r²SCAN run on ZnMnScS4 (Imma), (101) slab, terminated by half a plane of Sc, with Zn beneath finished: surface energy = 0.79 J/m²
r²SCAN run on SrZrN2 (R-3m), (10-17) slab, terminated by half a plane of Sr, with N beneath finished: surface energy = 1.15 J/m²
r²SCAN run on VPt8 (I4/mmm), (301) surface, ending in VPt8 over VPt8 finished: surface energy = 1.83 J/m²
r²SCAN run on t-sodium thiophosphate, (101) slab, terminated by half a plane of Na, with Na beneath finished: surface energy = 0.29 J/m²
r2SCAN+rVV10 run on SrLaAgTe3 (Cmcm), (011) surface, ending in Ag over Te finished: surface energy = 0.52 J/m²
r²SCAN run on half-Heusler MnAuSn, (110) slab, MnAuSn-terminated, with MnAuSn beneath finished: surface energy = 1.05 J/m²
r²SCAN run on Si7C (P-43m), (100) slab, terminated by half a plane of Si, with 2 Si and SiC beneath finished: surface energy = 1.34 J/m²
r²SCAN run on MgCd4O5 (I-4), (110) slab, terminated by half a plane of O, with Cd and O beneath finished: surface energy = 1.24 J/m²